DFT results

At the r²SCAN level, LaNiAuGe₂ in P4/nmm, No. 129 shows an Im ε_inter at ħω = 3 eV of 11 and an Im ε_inter at ħω = 5 eV of 8.5.

At the r²SCAN level, thorium sesquicarbide in I-43d, No. 220 shows an Im ε_inter at ħω = 0.5 eV of 57, an Im ε_inter at ħω = 0.75 eV of 30, an Im ε_inter at ħω = 1 eV of 33, an Im ε_inter at ħω = 1.25 eV of 28, an Im ε_inter at ħω = 1.5 eV of 14 and an Im ε_inter at ħω = 2 eV of 14.

According to r²SCAN, EuCu in Pm-3m, No. 221 has an Im ε_inter at ħω = 0.5 eV of 17, an Im ε_inter at ħω = 0.75 eV of 32, an Im ε_inter at ħω = 1 eV of 19, an Im ε_inter at ħω = 1.25 eV of 11, an Im ε_inter at ħω = 1.5 eV of 7.8 and an Im ε_inter at ħω = 2 eV of 8.5.

At the r²SCAN level, Sr₂Pd₆InGe in C2/m, No. 12 shows an Im ε_inter at ħω = 3 eV of 10 and an Im ε_inter at ħω = 5 eV of 3.7.